{"formula": "TiLuSeO6", "sg": "P312, no. 149", "case": "under 8 GPa pressure", "xc": "GGA-PBE", "a [Å]": 5.026, "c lattice constant [Å]": 4.605, "theoretical density [g/cm³]": 6.558, "⟨d_NN⟩ [Å]": 1.940, "minimum first-shell distance around Ti [Å]": 1.951, "d_max from Ti to its first coordination shell [Å]": 1.951}
{"formula": "4H-Ge", "sg": "P63/mmc", "xc": "vdW-DF-cx", "G_Hill [GPa]": 40.34, "VRH-averaged elastic modulus E [GPa]": 99.85, "c11 [GPa]": 119.9, "c12 [GPa]": 38.46, "c13 [GPa]": 27.38, "c33 [GPa]": 145.0, "observed": "Ge (Fd-3m): shear modulus = 54.5 GPa (isotropic aggregate from single-crystal data), Young's modulus = 129 GPa"}